DFT results

## wurtzite MgO [P63mc]
DFT (PBEsol) results
density: 2.828 g/cm³
mean distance to the nearest neighbour: 1.974 Å
lattice constant a: 3.301 Å
lattice constant c: 5.017 Å
mean distance from the Mg site to its 4 nearest neighbours: 1.979 Å
experiment: MgO (periclase, Fm-3m): density 3.58 g/cm³ (298 K)

## TaNbC [P-3m1], (11-20) in-plane biaxial strain of +1.5%
DFT (PBE) results
lattice constant a: 3.160 Å
lattice constant c: 10.09 Å
density: 11.01 g/cm³
mean distance to the nearest neighbour: 2.196 Å
shortest distance from C to its first shell of neighbours: 2.193 Å
longest distance from C to its first shell of neighbours: 2.233 Å

## LaLuO3 [P3m1], on the lattice of YLuO3
DFT (PBEsol) results
remark: without LO-TO splitting
top optical phonon: 568 cm⁻¹

## HfSiW2O10 [Pmm2]
DFT (PBEsol) results
remark: doubtful
density of states within about 0.4 eV of the Fermi level: 0.075 states/eV per atom

## Ti3InN4 [Pm-3m], lattice fixed to that of Hf3InN4
DFT (PBEsol) results
density of states within about 0.2 eV of the Fermi level: 0.603 states/eV per atom
largest spin moment on one atom: 0.000 μB

## GeIn3SbS7 [P3m1], on the lattice of GeBi3SbS7
rVV10 results
calculated smallest direct gap: 0.812 eV

## Mo6PtAl [Pm-3], [111] axis strained uniaxially by +2.25%
MACE-MPA-0 (machine-learned potential) results
energy relative to the unstrained cell: 4.623 meV/atom
uniaxial stress, positive in tension: 4.237 GPa

## Ge2SSe [Pmn21], -1.5% biaxial strain in the (010) plane, other dimensions held
DFT-LDA results
hole mass (harmonic mean over directions): 0.249 m_e

## MgZnO2 [Cm], uniaxial [010] strain of +2.4%, laterally clamped
r2SCAN meta-GGA results
energy relative to the unstrained cell: 4.483 meV/atom
uniaxial stress, positive in tension: 5.188 GPa

## CuSnO2, sheet, -1.5% biaxial strain in its plane
DFT (PBEsol) results
energy relative to the unstrained cell: 6.499 meV/atom
mean in-plane stress, positive in tension: -1.862 N/m

## CuSi4 [Ccce], lattice fixed to that of AuSi4
DFT (PBEsol) results
density of states within about 0.4 eV of the Fermi level: 0.356 states/eV per atom

## WMoTe4 [P-6m2], (0001) in-plane biaxial strain of -0.75%
GLLB-SC results
calculated smallest direct gap: 1.284 eV

## w-boron nitride
PBE0@PBE results
calculated band gap: 7.24 eV
experiment: BN (hexagonal, P63/mmc): band gap 5.95 eV (single crystal, direct)

## SrCeO3 [P3m1], +1.6% biaxial strain in the (0001) plane
PBE+D3 results
volume: 15.6 Å³ per atom

## chalcopyrite CuBS2, (001) in-plane biaxial strain of -2.4%
DFT (PBEsol) results
volume: 13.5 Å³ per atom

## FeB2O4F [P1]
PBE+U results
volume: 8.7 Å³ per atom